Computed values

Within r2SCAN+rVV10, iPrOH adsorbed on bare Ta(110) (adsorbed without dissociation, 0.81/nm²) (remark: at best metastable, as a reacted form is lower in r2SCAN+rVV10) is found to have a surface deformation energy of 0.11 eV, a molecular deformation energy on adsorption of 0.11 eV, an adsorbate-slab interaction energy, excluding deformation energies of -1.57 eV and a non-local dispersion part of the adsorption energy of -0.37 eV.